Calculated properties

Compound & Case & Functional & Remark & Result \\
\hline
junction with 7 atomic layers of bcc Ta(110) sandwiched between two bcc Mo(110) electrodes & ordered bottom → top, strained ≤3.1%, close-packed directions in parallel & r2SCAN meta-GGA & an idealized interface & Bader charge transfer per unit area, bottom Mo (positive when this Mo donates electrons) -2.3 e/nm²; tantalum net Bader charge per unit area 4.5 e/nm²; net sheet charge density of the upper Mo (Bader partitioning) -2.3 e/nm² \\
bcc Mo(110) / 4 atomic planes of CsCl-type RuAl(110) / bcc Mo(110) junction & from bottom to top, 4:2:4 cell coincidence, strain no more than 2.8%, close-packed rows aligned & r2SCAN meta-GGA & an idealized interface & Bader charge transfer per unit area, bottom Mo (positive when this Mo donates electrons) 0.6 e/nm²; net Bader charge per unit area of the RuAl -1.2 e/nm²; net sheet charge density of the upper Mo (Bader partitioning) 0.6 e/nm² \\
(110)//(0001) interphase boundary between BCC Mo and C40-structured TaSi2 & layers listed bottom to top, 11:4 commensurate supercell, up to 2.2% strain, close-packed directions misaligned by 11° between successive crystals & r2SCAN meta-GGA & an idealized interface & Bader charge transfer per unit area, bottom Mo (positive when this Mo donates electrons) 0.8 e/nm²; net charge per unit area of the upper TaSi2 from Bader analysis -0.8 e/nm² \\
bcc Mo(110) / 6 atomic planes of Ta-terminated anti-CdI2-type Ta2N(0001) / bcc Mo(110) junction & from bottom to top, 9:8:9 cell coincidence, strain no more than 2.5%, close-packed rows aligned & r2SCAN meta-GGA & an idealized interface & Bader charge transfer per unit area, bottom Mo (positive when this Mo donates electrons) -1.8 e/nm²; net Bader charge per unit area of the Ta2N 3.6 e/nm²; net sheet charge density of the upper Mo (Bader partitioning) -1.8 e/nm² \\